Simulation summary

gaseous AuMe(CO) (name: carbonyl(methyl)gold) was studied in ωB97X-D3(BJ), where its Hirshfeld charge q(Au) equals 0.21 e, its Hirshfeld charge of the methyl ligand equals -0.26 e and its q_Hirshfeld(CO) equals 0.04 e.